* hexagonal LiTcN2 in P6_3/mmc, temperature: 300: r2SCAN four-phonon scattering fraction for heat-carrying modes at room temperature from the Boltzmann transport equation with r2SCAN 9 %, phonon MFP at 50% of cumulative κL at room temperature from the Boltzmann transport equation with r2SCAN 50.5 nm
* monoclinic Si3P2 in C2/m, temperature: 300: r2SCAN four-phonon scattering fraction for heat-carrying modes at room temperature from the Boltzmann transport equation with r2SCAN 6 %, phonon MFP at 50% of cumulative κL at room temperature from the Boltzmann transport equation with r2SCAN 324.3 nm
* orthorhombic LuYSc2O6 in Pmn2_1, temperature: 300: r2SCAN four-phonon scattering fraction for heat-carrying modes at room temperature from the Boltzmann transport equation with r2SCAN 14 %, phonon MFP at 50% of cumulative κL at room temperature from the Boltzmann transport equation with r2SCAN 25.5 nm
* LiRaF3 in Pm-3m, temperature: 300: r2SCAN four-phonon scattering fraction for heat-carrying modes at room temperature from the Boltzmann transport equation with r2SCAN 10 %, phonon MFP at 50% of cumulative κL at room temperature from the Boltzmann transport equation with r2SCAN 12.1 nm
* half-Heusler TiNiSn in F-43m, temperature: 300: r2SCAN four-phonon scattering fraction for heat-carrying modes at room temperature from the Boltzmann transport equation with r2SCAN 3 %, phonon MFP at 50% of cumulative κL at room temperature from the Boltzmann transport equation with r2SCAN 103.2 nm, increase in κL from natural abundance to isotopically pure at room temperature in r2SCAN 5.7 %
* monoclinic Ca3PdO4 in C2/m, temperature: 300: r2SCAN+rVV10 four-phonon scattering fraction for heat-carrying modes at room temperature from the Boltzmann transport equation with r2SCAN 8 %, phonon MFP at 50% of cumulative κL at room temperature from the Boltzmann transport equation with r2SCAN 23.7 nm
* RhAsS in Pca21, temperature: 300: r2SCAN four-phonon scattering fraction for heat-carrying modes at room temperature from the Boltzmann transport equation with r2SCAN 2 %, phonon MFP at 50% of cumulative κL at room temperature from the Boltzmann transport equation with r2SCAN 130.7 nm
* orthorhombic K4MgZnO4 in I222, temperature: 300: r2SCAN four-phonon scattering fraction for heat-carrying modes at room temperature from the Boltzmann transport equation with r2SCAN 21 %, phonon MFP at 50% of cumulative κL at room temperature from the Boltzmann transport equation with r2SCAN 3.1 nm
* trigonal NaZn2ScS4 in P-3m1, temperature: 300: r2SCAN four-phonon scattering fraction for heat-carrying modes at room temperature from the Boltzmann transport equation with r2SCAN 9 %, phonon MFP at 50% of cumulative κL at room temperature from the Boltzmann transport equation with r2SCAN 24.5 nm
* NaAg2SbO4 in P2/c, temperature: 300: r2SCAN four-phonon scattering fraction for heat-carrying modes at room temperature from the Boltzmann transport equation with r2SCAN 18 %, phonon MFP at 50% of cumulative κL at room temperature from the Boltzmann transport equation with r2SCAN 2.5 nm
* orthorhombic PbTeS3 in P2_12_12_1, temperature: 300: r2SCAN four-phonon scattering fraction for heat-carrying modes at room temperature from the Boltzmann transport equation with r2SCAN 17 %, phonon MFP at 50% of cumulative κL at room temperature from the Boltzmann transport equation with r2SCAN 3.9 nm
* Ba3MoO3N2 in I4cm, temperature: 300: r2SCAN+rVV10 four-phonon scattering fraction for heat-carrying modes at room temperature from the Boltzmann transport equation with r2SCAN 16 %, phonon MFP at 50% of cumulative κL at room temperature from the Boltzmann transport equation with r2SCAN 10.7 nm
* hexagonal RaSrAs2 in P-62m, temperature: 300: r2SCAN+rVV10 four-phonon scattering fraction for heat-carrying modes at room temperature from the Boltzmann transport equation with r2SCAN 6 %, phonon MFP at 50% of cumulative κL at room temperature from the Boltzmann transport equation with r2SCAN 30.3 nm
* filled skutterudite CeFe4P12: r2SCAN four-phonon scattering fraction for heat-carrying modes at room temperature from the Boltzmann transport equation with r2SCAN 4 %
* BiScO4 in Cmmm, temperature: 300: r2SCAN four-phonon scattering fraction for heat-carrying modes at room temperature from the Boltzmann transport equation with r2SCAN 4 %, phonon MFP at 50% of cumulative κL at room temperature from the Boltzmann transport equation with r2SCAN 55.5 nm
* cubic TaFeAs in F-43m, temperature: 300: r2SCAN four-phonon scattering fraction for heat-carrying modes at room temperature from the Boltzmann transport equation with r2SCAN 2 %, phonon MFP at 50% of cumulative κL at room temperature from the Boltzmann transport equation with r2SCAN 88.6 nm
* La2YbS4 in I-42d, temperature: 300: r2SCAN four-phonon scattering fraction for heat-carrying modes at room temperature from the Boltzmann transport equation with r2SCAN 12 %, phonon MFP at 50% of cumulative κL at room temperature from the Boltzmann transport equation with r2SCAN 22.3 nm
* monoclinic TaOI2 in C2/m, temperature: 300: r2SCAN+rVV10 four-phonon scattering fraction for heat-carrying modes at room temperature from the Boltzmann transport equation with r2SCAN 11 %, phonon MFP at 50% of cumulative κL at room temperature from the Boltzmann transport equation with r2SCAN 37.5 nm
* trigonal La2PtGeI2 in P3m1, temperature: 300: r2SCAN+D4 four-phonon scattering fraction for heat-carrying modes at room temperature from the Boltzmann transport equation with r2SCAN 7 %, phonon MFP at 50% of cumulative κL at room temperature from the Boltzmann transport equation with r2SCAN 37.6 nm
* cubic double perovskite Ba2ZnWO6, temperature: 300: r2SCAN four-phonon scattering fraction for heat-carrying modes at room temperature from the Boltzmann transport equation with r2SCAN 11 %, phonon MFP at 50% of cumulative κL at room temperature from the Boltzmann transport equation with r2SCAN 10.6 nm
* layered LiRhO2, temperature: 300: r2SCAN four-phonon scattering fraction for heat-carrying modes at room temperature from the Boltzmann transport equation with r2SCAN 33 %, phonon MFP at 50% of cumulative κL at room temperature from the Boltzmann transport equation with r2SCAN 7.8 nm, increase in κL from natural abundance to isotopically pure at room temperature in r2SCAN 0.4 %
* lithium niobate-type MgTiO3, temperature: 300: r2SCAN four-phonon scattering fraction for heat-carrying modes at room temperature from the Boltzmann transport equation with r2SCAN 4 %, phonon MFP at 50% of cumulative κL at room temperature from the Boltzmann transport equation with r2SCAN 31.1 nm
* cubic perovskite CsCaF3, temperature: 300: r2SCAN four-phonon scattering fraction for heat-carrying modes at room temperature from the Boltzmann transport equation with r2SCAN 17 %, phonon MFP at 50% of cumulative κL at room temperature from the Boltzmann transport equation with r2SCAN 4.6 nm